Calculated properties

ZrSiTe₄ (space group Cmc2₁)
functional: r2SCAN+rVV10 and r2SCAN
remark: signs depend on the cell's orientation
piezoelectric stress coefficient e15: 0.10 C/m2
piezoelectric stress coefficient e24: 0.27 C/m2
piezoelectric stress coefficient e31: -0.10 C/m2
piezoelectric stress coefficient e32: 0.27 C/m2
piezoelectric stress coefficient e33: 0.30 C/m2

KCoP₃O₉ (space group P6̄c2)
functional: r2SCAN+U and HSE06
remark: signs depend on the cell's orientation
piezoelectric stress coefficient e22: -0.05 C/m2

La₂YB₁₀O₁₉ (space group C2)
functional: PBEsol
remark: signs depend on the cell's orientation
piezoelectric stress coefficient e34: 0.14 C/m2
piezoelectric stress coefficient e36: -0.02 C/m2

KCa₄(BO₃)₃ (space group Ama2)
functional: r2SCAN
remark: signs depend on the cell's orientation
piezoelectric stress coefficient e15: -0.30 C/m2
piezoelectric stress coefficient e24: -0.11 C/m2
piezoelectric stress coefficient e31: -0.13 C/m2
piezoelectric stress coefficient e32: -0.03 C/m2
piezoelectric stress coefficient e33: -0.01 C/m2

GdBiO₃ (space group Cm)
functional: r2SCAN and HSE06
remark: signs depend on the cell's orientation
piezoelectric stress coefficient e31: -0.51 C/m2
piezoelectric stress coefficient e32: -0.35 C/m2
piezoelectric stress coefficient e33: 1.54 C/m2
piezoelectric stress coefficient e35: -0.16 C/m2

Cu₃POSe₃ (space group Cm)
functional: r2SCAN
remark: signs depend on the cell's orientation
piezoelectric stress coefficient e31: 0.52 C/m2
piezoelectric stress coefficient e32: 0.20 C/m2
piezoelectric stress coefficient e33: 0.44 C/m2
piezoelectric stress coefficient e35: -0.18 C/m2

NiCr2TiO6 (space group R3)
functional: r2SCAN+U and HSE06
remark: signs depend on the cell's orientation
piezoelectric stress coefficient e11: 0.09 C/m2
piezoelectric stress coefficient e14: 0.24 C/m2
piezoelectric stress coefficient e15: -0.66 C/m2
piezoelectric stress coefficient e22: -0.28 C/m2
piezoelectric stress coefficient e31: -0.30 C/m2
piezoelectric stress coefficient e33: -0.19 C/m2

CuScTe₂ (space group R3m)
functional: r2SCAN+rVV10 and r2SCAN
remark: signs depend on the cell's orientation
piezoelectric stress coefficient e15: 0.19 C/m2
piezoelectric stress coefficient e22: -0.31 C/m2
piezoelectric stress coefficient e31: 0.17 C/m2
piezoelectric stress coefficient e33: 0.03 C/m2

IrSbTe (space group P2₁3)
functional: r2SCAN
remark: signs depend on the cell's orientation
piezoelectric stress coefficient e14: 0.14 C/m2

Ag₄HgSi₂S₇ (space group Cc)
functional: r2SCAN
remark: signs depend on the cell's orientation
piezoelectric stress coefficient e11: -0.04 C/m2
piezoelectric stress coefficient e12: -0.21 C/m2
piezoelectric stress coefficient e13: 0.16 C/m2
piezoelectric stress coefficient e15: 0.18 C/m2
piezoelectric stress coefficient e24: -0.26 C/m2
piezoelectric stress coefficient e26: -0.37 C/m2

CaLaCrTiO₆ (space group Pc)
functional: r2SCAN+U and HSE06
remark: signs depend on the cell's orientation
piezoelectric stress coefficient e11: 0.27 C/m2
piezoelectric stress coefficient e12: -0.17 C/m2
piezoelectric stress coefficient e13: -0.20 C/m2
piezoelectric stress coefficient e15: -0.20 C/m2
piezoelectric stress coefficient e24: 0.09 C/m2
piezoelectric stress coefficient e26: 0.01 C/m2

LaInTe₂ (space group Amm2)
functional: r2SCAN+rVV10 and r2SCAN
remark: signs depend on the cell's orientation
piezoelectric stress coefficient e15: -1.03 C/m2
piezoelectric stress coefficient e24: -0.36 C/m2
piezoelectric stress coefficient e31: -0.16 C/m2
piezoelectric stress coefficient e32: -0.06 C/m2
piezoelectric stress coefficient e33: 0.63 C/m2